formula, system, theory, remark, result
0.25 ML O(hcp)/Ru(0001)-(2×2), "surface Ru atom (bonded to 9 Ru, and to O of the adsorbate; 1.1 Å below the adsorbate-free surface's top heavy atom; one of 2 alike) beside intact adsorbed Hf(OtBu)4, coverage 0.57 per nm²", PBEsol ΔSCF on r2SCAN+rVV10 geometries, "its lab check passed, but had no case like this; a bond of the surface opens", "core-level Ru 3d5/2 binding energy (from the Fermi level, calibrated to one measured line) 279.70 eV; core-level Ru 3d5/2 binding-energy shift (relative to the substrate's own line) -0.30 eV"
O2 adsorbate on β-phase Si3N4(0001) with 6.0 Si-H and 6.0 NH nm⁻², "coverage 0.67 per nm², intact", r2SCAN+rVV10, "at best metastable, as a reacted form is lower in r2SCAN+rVV10; a bond of the surface opens", net Bader charge on the adsorbate -1.71 e; vacuum level shift on adsorption 0.46 eV; magnitude of the adsorbate's Hirshfeld spin moment 0.00 μB
"hydroxylated anatase TiO2(001), with 4.7 terminal OH per nm²", "reaction O-H* + ZrCp(NMe2)3 → O-Zr(C5H5)(NMe2)2* + HNMe2 (first ligand exchange), 1.28 nm² cell", r2SCAN+rVV10, "not checked against measurements; a more strongly bound state lies off this path; an electron probably moves on adsorption; charge probably enters the slab's conduction band, so it's sensitive to the k-mesh and method; the surface has already gained unpaired spins", adsorption energy before reaction (negative if bound) -0.77 eV
2% biaxially compression-strained free-standing 2H-WSe2 monolayer carrying a single Cl adatom, -, dielectric-dependent range-separated hybrid r2SCAN, a charge is only barely stable, most stable charge with Fermi level in mid gap -1 e; highest stable charge 1 e; lowest stable charge -1 e